crystal; case; theory; remark; result
gas-phase reaction CH3CH(CH3)CHC(CH3)CH3 → CH3C(CH3)CC(CH3)CH3 + H2; -; PBE0-D3(BJ); not checked against measurements; "ΔrH(298 K) 164.3 kJ/mol; entropy of reaction at 298 K and 1 bar 120 J/(mol K)"
homogeneous gas-phase protolytic reaction between TiBr₄ and N₂H₄ producing Ti(NH₂NH)Br₃ and HBr; -; r2SCAN-D4//ωB97X-D3(BJ); the same calculation in ωB97M-V missed its lab check on transition metals' reaction enthalpies; ΔrH(298 K) 2.2 kJ/mol
gas-phase reaction C6H5NH2 + Si(OH)(OSiH3)3 → H2O + Si(OSiH3)3(NHC6H5); "second reactant: a molecular model of a lone silanol; surface modeled: silica"; ωB97M-V//ωB97X-D3(BJ); not checked against measurements; "ΔrH(298 K) 34.1 kJ/mol; Gibbs free energy of reaction at 100 °C and 1 bar 52.4 kJ/mol; Gibbs free energy of reaction at 200 °C and 1 bar 57.6 kJ/mol; Gibbs free energy of reaction at 300 °C and 1 bar 62.9 kJ/mol; Gibbs free energy of reaction at 400 °C and 1 bar 68.3 kJ/mol"
the gas-phase abstraction NbF5 + SiCl3 → NbF4 + SiCl3F; -; CCSD(T)//ωB97X-D3(BJ); the same calculation in ωB97M-V missed its lab check on transition metals' reaction enthalpies; ΔrH(298 K) -133.1 kJ/mol
the gas-phase reaction MoO2Br2 + Si(NH2)(OSiH3)3 → MoO2(NH2)Br + SiBr(OSiH3)3; "second reactant: a molecular model of an amino group on oxide; surface modeled: silicon oxynitride"; CCSD(T)//ωB97X-D3(BJ); not checked against measurements; ΔrH(298 K) 23.6 kJ/mol
gas-phase abstraction Ru(EtCp)(dmpd) + OH → Ru(cyclo[C(CHCH3)CHCHCHCH])(dmpd) + H2O; dmpd: 2,4-dimethylpentadienyl; PBE0-D3(BJ)//ωB97X-D3(BJ); the same calculation in ωB97M-V missed its lab check on transition metals' reaction enthalpies; ΔrH(298 K) -118.1 kJ/mol
the gas-phase ligand exchange MoCl5 + SiH2Cl2 → MoHCl4 + SiHCl3; -; PW6B95-D3(BJ)//ωB97X-D3(BJ); not checked against measurements; ΔrH(298 K) -32.8 kJ/mol
gas-phase reaction cyclo[C(CH3)CH2CH2CH2CH2CH] → cyclo[C(CH3)CHCH2CH2CH2CH] + H; -; PBE0-D3(BJ); not checked against measurements; "ΔrH(298 K) 337.5 kJ/mol; entropy of reaction at 298 K and 1 bar 135 J/(mol K)"
gas-phase reaction MoOF → MoF + O; -; r2SCAN-D4//PBE0-D3(BJ); not checked against measurements; ΔrH(298 K) 633.1 kJ/mol
the gas-phase reaction AlH2(EtCp) → AlH2(cyclo[C(CH2)CHCHCHCH]) + CH3; -; RPBE//PBE0-D3(BJ); not checked against measurements; ΔrH(298 K) 263.9 kJ/mol
gas-phase reaction BaEt2 → BaHEt + C2H4; -; CCSD(T)//PBE0-D3(BJ); not checked against measurements; ΔH_rxn at 298 K 93.7 kJ/mol
gas-phase reaction Si(OEt)4 + HF → SiF(OEt)3 + EtOH; -; ωB97M(2)//PBE0-D3(BJ); not checked against measurements; ΔH_rxn at 298 K -33.5 kJ/mol
gas-phase reaction SiClF3 → SiF3 + Cl; -; optB88-vdW//PBE0-D3(BJ); -; ΔrH(298 K) 464.8 kJ/mol
gas-phase reaction Pt(MeCp)(CH3)3 → Pt(CH3)3 + MeCp; -; ωB97M(2)//PBE0-D3(BJ); "not checked against measurements; far from the other functionals"; ΔrH(298 K) 341.9 kJ/mol
gas-phase reaction SnMe4 + HF → SnMe3F + CH4; -; ωB97M-V//PBE0-D3(BJ); not checked against measurements; "ΔH_rxn at 298 K -101.3 kJ/mol; G(products) − G(reactants) at 298 K and 1 bar -104 kJ/mol; G(products) − G(reactants) at 500 K and 1 bar -105 kJ/mol; G(products) − G(reactants) at 700 K and 1 bar -105 kJ/mol"
the gas-phase reaction MoI3 + NH3 → MoI2(NH2) + HI; -; ωB97M(2)//PBE0-D3(BJ); not checked against measurements; ΔH_rxn at 298 K 54.8 kJ/mol
gas-phase reaction cyclo[C(CH2CH3)CH2CH2CH2CH2CH] → cyclo[C(CHCH2)CH2CH2CH2CH2CH] + H2; -; PBE0-D3(BJ); not checked against measurements; "ΔrH(298 K) 124.9 kJ/mol; entropy of reaction at 298 K and 1 bar 120 J/(mol K)"
gas-phase reaction TeHEt → TeH2 + C2H4; -; ωB97M(2)//PBE0-D3(BJ); not checked against measurements; ΔH_rxn at 298 K 96.3 kJ/mol
vapor-phase ligand metathesis of ZrF₄ with AlH(CH₃)₂ giving ZrHF₃ and Al(CH₃)₂F; -; PBE0-D3(BJ)//ωB97X-D3(BJ); not checked against measurements; ΔrH(298 K) 26.4 kJ/mol
gas-phase reaction Si(OCH3)3(CH2CH2CH3) + Si(OH)2(OSiH3)2 → Si(OCH3)2(CH2CH2CH3)(OSi(OH)(OSiH3)2) + CH3OH; "second reactant: a molecular model of a geminal silanol; surface modeled: silica"; r2SCAN-D4//ωB97X-D3(BJ); not checked against measurements; ΔrH(298 K) -33.4 kJ/mol
gas-phase reaction Co(iPr-amd)2 + H2O → Co(OH)(iPr-amd) + HiPr-amd; iPr-amd: N,N'-diisopropylacetamidinato; r2SCAN-D4//PBE0-D3(BJ); not checked against measurements; ΔH_rxn at 298 K 63.5 kJ/mol
gas-phase reaction MoOF4 + cyclo[CH2SiH2CH2SiH2] → MoO(CH2SiH2CH2SiH2F)F3; "second reactant: a molecular model of a carbosilane ring of two Si; surface modeled: a low-k organosilicate"; PBE0-D3(BJ)//ωB97X-D3(BJ); not checked against measurements; ΔrH(298 K) -109.7 kJ/mol
gas-phase reaction Ag(OtBu) → Ag(OH) + Me2C=CH2; -; ωB97M(2)//PBE0-D3(BJ); not checked against measurements; ΔH_rxn at 298 K 68.5 kJ/mol
gas-phase reaction Al(N(CH3)2)2F → Al(N(CH3)2)(CH3N)F + CH3; -; rev-vdW-DF2//PBE0-D3(BJ); not checked against measurements; ΔrH(298 K) 358.9 kJ/mol
homogeneous gas-phase protolytic reaction between TaI₅ and HCl producing TaClI₄ and HI; -; r2SCAN-D4//ωB97X-D3(BJ); the same calculation in ωB97M-V missed its lab check on transition metals' reaction enthalpies; ΔrH(298 K) -20.4 kJ/mol
oxygen atom transfer between MoO₂I₂ and CO to give MoOI₂ and CO₂ in the gas phase; -; CCSD(T)//ωB97X-D3(BJ); the same calculation in ωB97M-V missed its lab check on transition metals' reaction enthalpies; ΔrH(298 K) 67.5 kJ/mol
the gas-phase reaction Rh(thd)(cod) + NH3 → Rh(NH2)(cod) + Hthd; cod: 1,5-cyclooctadiene, thd: 2,2,6,6-tetramethyl-3,5-heptanedionato; r2SCAN-D4//PBE0-D3(BJ); not checked against measurements; ΔH_rxn at 298 K 175.8 kJ/mol
gas-phase reaction Ge(NEt2)4 → Ge(NHEt)(NEt2)3 + C2H4; -; r2SCAN-D4//PBE0-D3(BJ); not checked against measurements; ΔH_rxn at 298 K 74.5 kJ/mol
the gas-phase reaction HfBr3 → HfBr2 + Br; -; optB88-vdW//PBE0-D3(BJ); not checked against measurements; ΔrH(298 K) 433.6 kJ/mol
vapor-phase ligand metathesis of SiHCl₃ with Al(CH₃)₃ giving SiHCl₂CH₃ and Al(CH₃)₂Cl; -; CCSD(T)//ωB97X-D3(BJ); not checked against measurements; ΔrH(298 K) -94.7 kJ/mol
gas-phase reaction Al(OMe)3 + NH3 → Al(NH2)(OMe)2 + MeOH; -; PBE0-D3(BJ); not checked against measurements; "ΔH_rxn at 298 K 39.9 kJ/mol; entropy of reaction at 298 K and 1 bar 27 J/(mol K)"
gas-phase reaction Al(NMe2)3 → AlH(NMe2)2 + MeN=CH2; -; ωB97M-V//PBE0-D3(BJ); not checked against measurements; "ΔH_rxn at 298 K 168.2 kJ/mol; G(products) − G(reactants) at 298 K and 1 bar 113 kJ/mol; G(products) − G(reactants) at 500 K and 1 bar 75 kJ/mol; G(products) − G(reactants) at 700 K and 1 bar 36 kJ/mol"